Task: estimate the WC result for orthorhombic BiSrLi(100) surface (Pnma) (16.2 Å thick layer) (remark: doubtful: the cells may differ in a second way, such as a distortion that only some of them made, so their differences needn't come from the stated change).
Answer: theoretical minimum direct band gap 0.475 eV

Task: estimate the DFT-PBEsol result for the (100) surface plane of tetragonal Pr₂CuO₄ (praseodymium cuprate) (I4/mmm) (5.9 Å thick layer).
Answer: avg. NN distance rNN 2.117 Å, slab thickness between the outermost nuclei 3.945 Å and shortest interatomic distance 1.954 Å

Task: estimate the MGGAC result for tetragonal MnTa₄(101) surface (I4/m) (8.6 Å thick layer).
Answer: theoretical band gap 0.00 eV

Task: estimate the DFT-PBEsol result for tetragonal CoPrGe(100) surface (P4/nmm) (4.1 Å thick layer).
Answer: avg. NN distance rNN 2.339 Å, slab thickness between the outermost nuclei 2.280 Å and shortest interatomic distance 2.331 Å